Relaxed structures from a DFT study of the asymmetric 12.7° tilt grain boundary about [110], (-6 6 7)/(-7 7 5) in fcc Cu

They can include metastable forms and reference structures, such as a clean host or a free molecule. Learned potentials proposed many of the starting structures, and made any amorphous part.

A form of the boundary (Cu366), relaxed in r2SCAN:
366
Lattice="5.0567 0 -0.0008 0 27.9265 -0.0211 -0.0169 -12.438 30.0964" pbc="T T T"
Cu 0 13.963 0
Cu 2.528 13.963 0
Cu 1.264 16.135 0.05
Cu 3.792 16.135 0.05
Cu 2.527 18.325 0.133
Cu 5.056 18.325 0.133
Cu 1.263 20.527 0.243
Cu 3.791 20.527 0.243
Cu 2.527 22.722 0.378
Cu 5.056 22.722 0.378
Cu 1.263 24.911 0.593
Cu 3.791 24.911 0.593
Cu 2.527 27.11 0.904
Cu 5.056 27.11 0.903
Cu 1.264 1.396 1.266
Cu 3.792 1.396 1.266
Cu 0 3.587 1.566
Cu 2.528 3.587 1.566
Cu 1.264 5.763 1.733
Cu 3.792 5.763 1.733
Cu 0 7.956 1.823
Cu 2.528 7.956 1.823
Cu 1.265 10.17 1.937
Cu 3.793 10.17 1.936
Cu 0 12.37 2.058
Cu 2.528 12.37 2.057
Cu 1.264 14.532 2.116
Cu 3.792 14.532 2.116
Cu -0.001 16.698 2.144
Cu 2.527 16.698 2.144
Cu 1.263 18.881 2.199
Cu 3.791 18.881 2.199
Cu 2.526 21.089 2.311
Cu 5.055 21.089 2.311
Cu 1.262 23.298 2.487
Cu 3.791 23.298 2.487
Cu 2.526 25.484 2.743
Cu 5.055 25.484 2.742
Cu 3.79 -0.25 3.059
Cu 1.262 -0.25 3.059
Cu -0.002 1.989 3.462
Cu 2.526 1.989 3.462
Cu 1.262 4.132 3.752
Cu 3.791 4.132 3.752
Cu -0.002 6.321 3.826
Cu 2.527 6.321 3.826
Cu 1.263 8.538 3.873
Cu 3.791 8.538 3.873
Cu 0.001 10.765 4.013
Cu 2.529 10.765 4.013
Cu 1.264 12.898 4.211
Cu 3.792 12.898 4.211
Cu -0.001 15.064 4.231
Cu 2.527 15.064 4.231
Cu 1.262 17.244 4.23
Cu 3.791 17.244 4.23
Cu -0.002 19.452 4.253
Cu 2.526 19.452 4.253
Cu 1.261 21.694 4.373
Cu 3.789 21.694 4.372
Cu -0.003 23.87 4.617
Cu 2.525 23.87 4.617
Cu 1.261 -1.926 4.908
Cu 3.789 -1.926 4.908
Cu 2.524 0.323 5.165
Cu 5.053 0.323 5.165
Cu 1.259 2.451 5.843
Cu 3.788 2.451 5.843
Cu -0.004 4.72 5.876
Cu 2.524 4.72 5.876
Cu 1.261 6.987 5.878
Cu 3.789 6.987 5.878
Cu -0.003 9.248 5.88
Cu 2.525 9.248 5.879
Cu 2.523 11.898 6.287
Cu 5.051 11.898 6.287
Cu 1.259 14.174 6.339
Cu 3.787 14.175 6.339
Cu 2.523 16.392 6.322
Cu 5.051 16.392 6.322
Cu 1.259 18.594 6.285
Cu 3.787 18.594 6.285
Cu 2.523 20.811 6.288
Cu 5.052 20.811 6.287
Cu 1.261 23.069 6.577
Cu 3.789 23.07 6.577
Cu -0.004 -2.79 7.013
Cu 2.524 -2.79 7.013
Cu 1.259 -0.644 6.98
Cu 3.788 -0.644 6.98
Cu 1.259 10.198 7.757
Cu 3.788 10.198 7.757
Cu 1.258 5.574 7.928
Cu 3.786 5.574 7.928
Cu 2.523 7.854 7.879
Cu 5.051 7.853 7.879
Cu 2.521 3.312 7.993
Cu 5.049 3.312 7.993
Cu 2.522 19.289 8.312
Cu 5.05 19.289 8.312
Cu 1.258 21.449 8.255
Cu 3.786 21.449 8.255
Cu 1.257 12.736 8.416
Cu 3.786 12.736 8.415
Cu 2.522 14.943 8.435
Cu 5.05 14.943 8.435
Cu 1.258 17.123 8.384
Cu 3.786 17.123 8.384
Cu 1.255 1.174 8.485
Cu 3.784 1.174 8.484
Cu 2.521 -1.163 9.01
Cu 5.05 -1.163 9.009
Cu 1.258 -3.398 9.195
Cu 3.786 -3.399 9.194
Cu 2.522 11.004 9.723
Cu 5.05 11.004 9.722
Cu 1.257 8.758 9.834
Cu 3.785 8.758 9.835
Cu 2.52 6.497 9.942
Cu 5.049 6.497 9.942
Cu 2.521 22.505 9.986
Cu 5.05 22.506 9.984
Cu 1.256 4.26 10.058
Cu 3.784 4.26 10.058
Cu 1.257 20.206 10.284
Cu 3.785 20.206 10.284
Cu 2.519 2.097 10.404
Cu 5.048 2.097 10.404
Cu 2.521 17.994 10.414
Cu 5.049 17.994 10.413
Cu 1.256 15.804 10.526
Cu 3.784 15.804 10.526
Cu 2.52 13.617 10.563
Cu 5.048 13.618 10.563
Cu 1.256 -0.082 10.847
Cu 3.784 -0.082 10.847
Cu 2.52 -2.284 11.248
Cu 5.048 -2.284 11.248
Cu 1.256 11.809 11.673
Cu 3.784 11.808 11.673
Cu 1.256 -4.392 11.779
Cu 3.784 -4.392 11.778
Cu 2.52 9.623 11.827
Cu 5.048 9.623 11.826
Cu 1.255 7.428 11.945
Cu 3.784 7.428 11.945
Cu 2.519 5.224 12.078
Cu 5.047 5.224 12.078
Cu 2.52 21.263 12.126
Cu 5.048 21.263 12.125
Cu 1.254 3.055 12.338
Cu 3.783 3.055 12.338
Cu 1.255 18.98 12.377
Cu 3.783 18.98 12.377
Cu 2.519 16.766 12.573
Cu 5.047 16.766 12.573
Cu 2.518 0.904 12.741
Cu 5.047 0.904 12.741
Cu 1.254 14.589 12.723
Cu 3.783 14.589 12.723
Cu 1.255 -1.208 13.229
Cu 3.783 -1.208 13.229
Cu 2.519 -3.364 13.637
Cu 5.047 -3.364 13.636
Cu 2.519 12.662 13.582
Cu 5.047 12.662 13.581
Cu 1.254 10.511 13.823
Cu 3.783 10.511 13.823
Cu 1.254 -5.611 13.969
Cu 3.783 -5.611 13.969
Cu 2.518 8.35 13.968
Cu 5.047 8.35 13.968
Cu 1.253 6.179 14.093
Cu 3.782 6.179 14.093
Cu 2.518 4.018 14.289
Cu 5.046 4.017 14.289
Cu 2.518 20.031 14.257
Cu 5.046 20.031 14.256
Cu 1.253 17.791 14.548
Cu 3.781 17.792 14.548
Cu 1.253 1.871 14.628
Cu 3.782 1.871 14.628
Cu 2.517 15.625 14.828
Cu 5.046 15.625 14.828
Cu 2.518 -0.159 15.259
Cu 5.046 -0.159 15.259
Cu 1.254 -2.326 15.539
Cu 3.782 -2.326 15.539
Cu 1.253 13.595 15.459
Cu 3.782 13.595 15.46
Cu 2.517 -4.565 15.83
Cu 5.046 -4.565 15.83
Cu 2.517 11.448 15.799
Cu 5.046 11.448 15.798
Cu 1.253 9.287 15.994
Cu 3.781 9.287 15.994
Cu 2.517 7.116 16.119
Cu 5.045 7.116 16.118
Cu 1.252 21.077 16.118
Cu 3.78 21.077 16.118
Cu 1.252 4.955 16.264
Cu 3.781 4.955 16.264
Cu 2.516 2.804 16.505
Cu 5.044 2.804 16.505
Cu 2.516 18.83 16.451
Cu 5.044 18.83 16.45
Cu 1.252 16.674 16.858
Cu 3.78 16.674 16.858
Cu 2.516 14.562 17.346
Cu 5.045 14.562 17.345
Cu 1.252 0.877 17.364
Cu 3.781 0.876 17.364
Cu 2.516 -1.3 17.514
Cu 5.045 -1.3 17.513
Cu 1.252 -3.514 17.71
Cu 3.78 -3.514 17.71
Cu 1.252 12.411 17.749
Cu 3.781 12.411 17.749
Cu 2.515 -5.797 17.961
Cu 5.044 -5.797 17.961
Cu 2.516 10.241 18.009
Cu 5.045 10.242 18.008
Cu 1.251 8.038 18.142
Cu 3.78 8.038 18.142
Cu 2.515 5.843 18.261
Cu 5.043 5.843 18.261
Cu 1.251 19.858 18.309
Cu 3.779 19.858 18.308
Cu 1.251 3.657 18.414
Cu 3.779 3.657 18.414
Cu 2.515 17.749 18.839
Cu 5.043 17.75 18.838
Cu 1.251 15.548 19.24
Cu 3.779 15.548 19.24
Cu 2.515 1.848 19.524
Cu 5.043 1.848 19.523
Cu 1.25 -0.339 19.561
Cu 3.779 -0.339 19.561
Cu 2.514 -2.528 19.673
Cu 5.043 -2.528 19.673
Cu 2.516 13.369 19.683
Cu 5.044 13.369 19.682
Cu 1.25 -4.741 19.803
Cu 3.778 -4.74 19.803
Cu 1.251 11.206 20.029
Cu 3.779 11.206 20.029
Cu 2.514 -7.04 20.102
Cu 5.042 -7.04 20.102
Cu 2.514 8.969 20.145
Cu 5.043 8.969 20.144
Cu 1.249 6.707 20.253
Cu 3.778 6.707 20.253
Cu 2.513 4.462 20.364
Cu 5.042 4.462 20.364
Cu 1.249 18.864 20.893
Cu 3.777 18.864 20.892
Cu 2.513 16.629 21.077
Cu 5.042 16.629 21.077
Cu 1.251 14.291 21.603
Cu 3.779 14.291 21.602
Cu 1.249 -1.657 21.703
Cu 3.777 -1.657 21.703
Cu 2.513 0.523 21.652
Cu 5.042 0.523 21.651
Cu 1.249 2.73 21.672
Cu 3.778 2.73 21.671
Cu 1.249 -5.983 21.832
Cu 3.777 -5.983 21.832
Cu 2.513 -3.823 21.775
Cu 5.041 -3.823 21.774
Cu 2.514 12.154 22.094
Cu 5.042 12.154 22.093
Cu 2.512 7.612 22.208
Cu 5.04 7.613 22.207
Cu 1.249 9.892 22.159
Cu 3.777 9.892 22.159
Cu 1.247 5.268 22.33
Cu 3.776 5.268 22.33
Cu 1.247 16.11 23.107
Cu 3.776 16.109 23.107
Cu 2.511 18.256 23.075
Cu 5.039 18.256 23.075
Cu 1.246 -7.604 23.51
Cu 3.774 -7.604 23.51
Cu 1.248 1.291 23.748
Cu 3.776 1.292 23.748
Cu 2.512 -5.345 23.799
Cu 5.04 -5.345 23.799
Cu 1.248 -3.129 23.802
Cu 3.776 -3.129 23.802
Cu 2.512 -0.927 23.765
Cu 5.04 -0.926 23.764
Cu 2.512 3.568 23.8
Cu 5.04 3.568 23.799
Cu 2.51 6.217 24.208
Cu 5.038 6.218 24.207
Cu 1.246 8.479 24.209
Cu 3.774 8.479 24.209
Cu 2.51 10.746 24.211
Cu 5.039 10.746 24.211
Cu 1.247 13.015 24.244
Cu 3.776 13.015 24.244
Cu 2.511 15.143 24.922
Cu 5.039 15.143 24.921
Cu 1.246 17.392 25.179
Cu 3.774 17.392 25.179
Cu 2.51 -8.404 25.47
Cu 5.038 -8.404 25.47
Cu 1.246 -6.228 25.715
Cu 3.774 -6.228 25.715
Cu 2.509 -3.986 25.834
Cu 5.037 -3.986 25.834
Cu 1.244 -1.778 25.857
Cu 3.773 -1.778 25.857
Cu 2.508 0.402 25.856
Cu 5.036 0.402 25.856
Cu 1.243 2.568 25.876
Cu 3.771 2.568 25.876
Cu 2.506 4.701 26.074
Cu 5.034 4.701 26.074
Cu 1.244 6.928 26.214
Cu 3.772 6.928 26.214
Cu 2.508 9.145 26.261
Cu 5.037 9.145 26.261
Cu 1.244 11.334 26.335
Cu 3.773 11.334 26.335
Cu 2.509 13.477 26.625
Cu 5.037 13.477 26.625
Cu 1.245 15.716 27.028
Cu 3.773 15.716 27.028
Cu 2.509 -10.018 27.344
Cu 5.037 -10.018 27.344
Cu 1.244 -7.833 27.6
Cu 3.773 -7.833 27.6
Cu 2.508 -5.623 27.776
Cu 5.037 -5.623 27.775
Cu 1.244 -3.415 27.888
Cu 3.772 -3.415 27.888
Cu 2.508 -1.232 27.943
Cu 5.036 -1.232 27.943
Cu 1.243 0.934 27.971
Cu 3.771 0.934 27.971
Cu 2.507 3.096 28.03
Cu 5.035 3.096 28.029
Cu 1.242 5.296 28.151
Cu 3.77 5.296 28.151
Cu 2.507 7.51 28.264
Cu 5.035 7.51 28.264
Cu 1.243 9.703 28.354
Cu 3.771 9.703 28.354
Cu 2.507 11.879 28.521
Cu 5.035 11.879 28.521
Cu 1.243 14.07 28.821
Cu 3.771 14.07 28.821
Cu 2.508 -11.644 29.183
Cu 5.036 -11.644 29.183
Cu 1.243 -9.446 29.494
Cu 3.772 -9.446 29.495
Cu 2.508 -7.256 29.709
Cu 5.036 -7.256 29.708
Cu 1.243 -5.061 29.844
Cu 3.772 -5.061 29.844
Cu 2.508 -2.859 29.954
Cu 5.036 -2.859 29.953
Cu 1.243 -0.669 30.037
Cu 3.771 -0.669 30.037

A form of the boundary (Cu402), relaxed in r2SCAN:
402
Lattice="5.0567 0 0.0004 0 27.9265 0.0042 2.5253 7.7155 32.998" pbc="T T T"
Cu 0.632 1.095 0.058
Cu 3.161 1.095 0.058
Cu 1.896 3.282 0.17
Cu 4.425 3.282 0.17
Cu 0.632 5.463 0.285
Cu 3.16 5.462 0.283
Cu 1.898 7.652 0.438
Cu 4.423 7.652 0.438
Cu 0.632 9.861 0.652
Cu 3.161 9.86 0.652
Cu 1.897 12.065 0.873
Cu 4.424 12.065 0.873
Cu 0.632 14.254 1.064
Cu 3.16 14.253 1.066
Cu 1.896 16.441 1.245
Cu 4.424 16.441 1.245
Cu 0.632 18.649 1.462
Cu 3.16 18.648 1.462
Cu 1.896 20.855 1.677
Cu 4.424 20.854 1.674
Cu 0.632 23.039 1.832
Cu 3.16 23.039 1.832
Cu 1.896 25.216 1.931
Cu 4.425 25.215 1.93
Cu 0.632 27.401 2.034
Cu 3.16 27.401 2.034
Cu 1.896 1.667 2.151
Cu 4.425 1.667 2.151
Cu 0.632 3.856 2.275
Cu 3.16 3.856 2.275
Cu 1.898 6.036 2.391
Cu 4.423 6.036 2.391
Cu 0.632 8.225 2.532
Cu 3.161 8.229 2.541
Cu 1.897 10.447 2.766
Cu 4.424 10.447 2.766
Cu 3.161 12.65 3.008
Cu 0.632 12.651 3.003
Cu 1.896 14.83 3.197
Cu 4.425 14.83 3.198
Cu 0.632 17.015 3.347
Cu 3.16 17.012 3.349
Cu 1.896 19.235 3.573
Cu 4.424 19.235 3.574
Cu 0.631 21.439 3.807
Cu 3.161 21.439 3.808
Cu 1.896 23.605 3.954
Cu 4.424 23.605 3.955
Cu 0.632 25.778 4.023
Cu 3.16 25.778 4.023
Cu 1.896 27.974 4.119
Cu 4.425 27.974 4.119
Cu 3.16 2.25 4.243
Cu 0.632 2.251 4.243
Cu 1.898 4.437 4.387
Cu 4.423 4.438 4.386
Cu 0.632 6.6 4.486
Cu 3.16 6.612 4.496
Cu 1.88 8.801 4.614
Cu 4.441 8.801 4.613
Cu 0.632 11.039 4.88
Cu 3.161 11.042 4.89
Cu 1.895 13.242 5.164
Cu 4.425 13.242 5.165
Cu 0.632 15.401 5.323
Cu 3.16 15.391 5.332
Cu 1.897 17.588 5.423
Cu 4.424 17.589 5.423
Cu 0.632 19.83 5.694
Cu 3.16 19.83 5.695
Cu 1.896 21.965 5.994
Cu 4.424 21.966 5.994
Cu 0.632 24.146 6.071
Cu 3.16 24.146 6.071
Cu 1.896 26.347 6.103
Cu 4.425 26.347 6.104
Cu 0.632 28.582 6.193
Cu 3.16 28.581 6.193
Cu 1.897 2.847 6.348
Cu 4.423 2.847 6.347
Cu 0.632 4.988 6.529
Cu 3.161 4.996 6.53
Cu 1.885 7.16 6.578
Cu 4.436 7.16 6.577
Cu 3.161 9.315 6.61
Cu 0.632 9.428 6.733
Cu 1.855 11.646 7.022
Cu 4.466 11.646 7.023
Cu 0.632 13.798 7.382
Cu 3.16 13.764 7.419
Cu 1.898 15.985 7.419
Cu 4.423 15.984 7.418
Cu 0.632 18.207 7.444
Cu 3.16 18.207 7.446
Cu 0.632 20.954 8.053
Cu 3.16 20.956 8.053
Cu 1.896 23.23 8.158
Cu 4.425 23.23 8.159
Cu 0.632 25.473 8.161
Cu 3.16 25.472 8.161
Cu 1.896 27.71 8.157
Cu 4.424 27.711 8.158
Cu 3.16 2.048 8.341
Cu 5.689 2.049 8.341
Cu 1.897 4.167 8.626
Cu 4.424 4.167 8.627
Cu 1.873 8.479 8.634
Cu 4.447 8.48 8.634
Cu 3.159 10.51 8.59
Cu 3.16 6.328 8.652
Cu 5.689 6.323 8.654
Cu 1.897 19.124 9.299
Cu 4.424 19.124 9.298
Cu 3.161 16.784 9.443
Cu 5.689 16.793 9.443
Cu 5.69 12.224 9.489
Cu 1.879 14.54 9.507
Cu 4.443 14.54 9.507
Cu 3.162 12.445 9.83
Cu 3.16 28.447 10.138
Cu 5.689 28.448 10.138
Cu 1.896 26.243 10.203
Cu 4.424 26.244 10.204
Cu 1.896 21.801 10.251
Cu 4.424 21.801 10.251
Cu 3.16 24.029 10.253
Cu 5.689 24.028 10.252
Cu 1.849 10.13 10.476
Cu 4.472 10.131 10.475
Cu 3.16 3.33 10.717
Cu 5.689 3.334 10.719
Cu 1.898 5.597 10.741
Cu 4.422 5.597 10.741
Cu 5.689 7.847 10.676
Cu 3.16 7.867 10.664
Cu 3.16 19.88 11.221
Cu 5.689 19.878 11.221
Cu 1.898 17.66 11.397
Cu 4.423 17.66 11.398
Cu 3.161 15.409 11.536
Cu 5.689 15.431 11.546
Cu 1.871 13.224 11.758
Cu 4.451 13.224 11.759
Cu 1.896 29.447 11.936
Cu 4.425 29.447 11.935
Cu 3.16 27.179 12.205
Cu 5.689 27.179 12.205
Cu 3.16 11.118 12.283
Cu 5.689 11.111 12.315
Cu 1.896 24.956 12.315
Cu 4.424 24.956 12.315
Cu 3.16 22.756 12.414
Cu 5.689 22.755 12.413
Cu 1.894 8.855 12.6
Cu 4.427 8.855 12.599
Cu 3.16 6.578 12.762
Cu 5.689 6.57 12.77
Cu 1.896 4.327 12.888
Cu 4.424 4.327 12.888
Cu 1.896 20.742 13.102
Cu 4.425 20.742 13.103
Cu 3.16 18.562 13.361
Cu 5.689 18.561 13.36
Cu 1.899 16.36 13.535
Cu 4.423 16.36 13.536
Cu 3.16 14.171 13.753
Cu 5.689 14.177 13.762
Cu 3.16 30.311 13.793
Cu 5.688 30.311 13.793
Cu 1.896 28.158 14.143
Cu 4.424 28.157 14.144
Cu 1.898 12.054 14.191
Cu 4.423 12.055 14.191
Cu 3.16 25.947 14.333
Cu 5.689 25.947 14.333
Cu 3.161 9.876 14.51
Cu 5.689 9.873 14.523
Cu 1.896 23.758 14.499
Cu 4.425 23.757 14.498
Cu 1.896 7.629 14.727
Cu 4.425 7.629 14.728
Cu 3.16 5.4 14.937
Cu 5.689 5.398 14.941
Cu 3.16 21.681 14.982
Cu 5.689 21.68 14.982
Cu 1.896 19.524 15.311
Cu 4.424 19.522 15.309
Cu 3.16 17.331 15.514
Cu 5.689 17.33 15.513
Cu 1.896 31.284 15.599
Cu 4.424 31.284 15.6
Cu 1.898 15.145 15.732
Cu 4.423 15.144 15.732
Cu 3.16 13.01 16.107
Cu 5.689 13.009 16.107
Cu 3.16 29.176 16.093
Cu 5.688 29.176 16.093
Cu 1.896 26.968 16.31
Cu 4.424 26.966 16.314
Cu 1.897 10.882 16.482
Cu 4.424 10.883 16.482
Cu 3.161 24.764 16.515
Cu 5.688 24.764 16.515
Cu 3.161 8.681 16.683
Cu 5.689 8.679 16.686
Cu 1.896 6.471 16.903
Cu 4.424 6.471 16.904
Cu 1.896 22.638 16.89
Cu 4.425 22.637 16.89
Cu 3.162 20.503 17.264
Cu 5.687 20.502 17.264
Cu 3.16 4.363 17.397
Cu 5.689 4.363 17.397
Cu 1.896 18.317 17.484
Cu 4.425 18.316 17.482
Cu 3.16 16.124 17.687
Cu 5.689 16.123 17.685
Cu 1.896 13.967 18.015
Cu 4.425 13.966 18.015
Cu 1.896 30.249 18.056
Cu 4.425 30.247 18.06
Cu 3.16 28.018 18.269
Cu 5.689 28.018 18.269
Cu 3.16 11.889 18.498
Cu 5.689 11.889 18.498
Cu 1.896 25.774 18.474
Cu 4.424 25.771 18.487
Cu 1.896 9.7 18.664
Cu 4.425 9.7 18.664
Cu 3.162 23.592 18.805
Cu 5.687 23.593 18.806
Cu 3.16 7.49 18.853
Cu 5.689 7.489 18.853
Cu 1.896 5.336 19.204
Cu 4.425 5.336 19.204
Cu 1.896 21.47 19.234
Cu 4.424 21.476 19.244
Cu 3.162 19.287 19.461
Cu 5.686 19.287 19.462
Cu 1.896 17.086 19.636
Cu 4.425 17.085 19.636
Cu 3.16 14.905 19.894
Cu 5.689 14.905 19.894
Cu 3.161 31.32 20.109
Cu 5.688 31.32 20.108
Cu 1.896 29.077 20.226
Cu 4.425 29.069 20.235
Cu 3.158 26.792 20.397
Cu 5.691 26.792 20.397
Cu 1.896 12.892 20.584
Cu 4.425 12.891 20.582
Cu 3.16 10.691 20.682
Cu 5.689 10.691 20.682
Cu 1.896 24.536 20.681
Cu 4.424 24.529 20.714
Cu 1.896 8.468 20.792
Cu 4.425 8.468 20.792
Cu 3.16 6.2 21.061
Cu 5.689 6.2 21.061
Cu 3.134 22.423 21.238
Cu 5.714 22.423 21.238
Cu 1.896 20.216 21.45
Cu 4.424 20.238 21.461
Cu 3.162 17.987 21.599
Cu 5.687 17.987 21.6
Cu 1.896 15.769 21.776
Cu 4.424 15.767 21.776
Cu 1.896 27.8 22.321
Cu 4.425 27.78 22.332
Cu 3.162 30.05 22.255
Cu 5.687 30.05 22.255
Cu 1.896 32.313 22.278
Cu 4.425 32.317 22.279
Cu 3.113 25.516 22.521
Cu 5.736 25.517 22.52
Cu 1.896 11.619 22.744
Cu 4.424 11.618 22.744
Cu 3.16 13.846 22.746
Cu 5.689 13.846 22.746
Cu 3.16 9.403 22.793
Cu 5.689 9.404 22.793
Cu 1.896 7.199 22.859
Cu 4.425 7.2 22.858
Cu 4.423 23.202 23.167
Cu 3.142 21.107 23.49
Cu 5.706 21.107 23.489
Cu 1.895 23.423 23.507
Cu 1.896 18.854 23.553
Cu 4.424 18.863 23.553
Cu 3.161 16.523 23.698
Cu 5.688 16.523 23.698
Cu 1.896 29.324 24.342
Cu 4.424 29.319 24.344
Cu 4.426 25.137 24.406
Cu 3.138 27.167 24.362
Cu 5.712 27.168 24.363
Cu 3.161 31.48 24.37
Cu 5.688 31.48 24.371
Cu 1.896 33.598 24.656
Cu 4.424 33.599 24.655
Cu 3.16 7.936 24.839
Cu 5.689 7.937 24.84
Cu 4.424 10.175 24.836
Cu 6.953 10.174 24.836
Cu 3.16 12.417 24.838
Cu 5.689 12.417 24.838
Cu 4.425 14.691 24.943
Cu 6.953 14.693 24.944
Cu 4.425 17.44 25.551
Cu 6.953 17.44 25.552
Cu 3.162 19.662 25.578
Cu 5.687 19.662 25.578
Cu 6.952 21.849 25.615
Cu 4.424 21.883 25.577
Cu 3.119 24.001 25.973
Cu 5.73 24.001 25.975
Cu 6.953 26.219 26.263
Cu 4.424 26.332 26.386
Cu 3.149 28.487 26.419
Cu 5.7 28.487 26.419
Cu 4.424 30.651 26.467
Cu 6.953 30.659 26.468
Cu 3.161 32.8 26.649
Cu 5.688 32.8 26.649
Cu 4.425 7.066 26.804
Cu 6.953 7.065 26.804
Cu 3.16 9.3 26.893
Cu 5.689 9.3 26.893
Cu 4.425 11.501 26.926
Cu 6.953 11.501 26.925
Cu 3.16 13.681 27.002
Cu 5.689 13.682 27.003
Cu 4.425 15.817 27.301
Cu 6.953 15.817 27.302
Cu 3.161 18.058 27.573
Cu 5.688 18.059 27.574
Cu 6.953 20.246 27.673
Cu 4.425 20.256 27.665
Cu 3.159 22.405 27.832
Cu 5.689 22.405 27.833
Cu 4.424 24.605 28.106
Cu 6.953 24.608 28.116
Cu 3.144 26.846 28.383
Cu 5.705 26.846 28.383
Cu 4.424 29.035 28.5
Cu 6.953 29.047 28.511
Cu 3.161 31.209 28.611
Cu 5.687 31.209 28.61
Cu 4.424 33.397 28.754
Cu 6.953 33.396 28.754
Cu 3.16 7.673 28.877
Cu 5.689 7.673 28.878
Cu 4.424 9.869 28.974
Cu 6.953 9.869 28.973
Cu 3.16 12.042 29.042
Cu 5.689 12.042 29.042
Cu 4.424 14.208 29.189
Cu 6.953 14.208 29.189
Cu 3.16 16.412 29.423
Cu 5.689 16.412 29.423
Cu 4.424 18.635 29.647
Cu 6.953 18.632 29.65
Cu 3.16 20.817 29.799
Cu 5.689 20.817 29.799
Cu 4.424 22.997 29.988
Cu 6.953 22.996 29.994
Cu 3.161 25.2 30.231
Cu 5.688 25.2 30.231
Cu 4.424 27.418 30.455
Cu 6.953 27.422 30.465
Cu 3.162 29.611 30.606
Cu 5.687 29.611 30.605
Cu 4.424 31.791 30.721
Cu 6.953 31.791 30.721
Cu 3.16 33.98 30.846
Cu 5.688 33.98 30.846
Cu 4.424 8.246 30.962
Cu 6.953 8.246 30.962
Cu 3.16 10.432 31.066
Cu 5.689 10.431 31.066
Cu 4.424 12.608 31.164
Cu 6.953 12.608 31.165
Cu 3.16 14.793 31.322
Cu 5.689 14.792 31.32
Cu 4.424 16.999 31.534
Cu 6.953 16.998 31.535
Cu 3.16 19.206 31.752
Cu 5.689 19.206 31.751
Cu 4.424 21.394 31.93
Cu 6.953 21.393 31.932
Cu 3.161 23.582 32.124
Cu 5.688 23.582 32.124
Cu 4.424 25.787 32.345
Cu 6.953 25.786 32.345
Cu 3.161 27.995 32.559
Cu 5.687 27.995 32.559
Cu 4.424 30.185 32.713
Cu 6.953 30.184 32.712
Cu 3.16 32.365 32.826
Cu 5.688 32.365 32.827
Cu 4.424 34.552 32.939
Cu 6.953 34.552 32.939
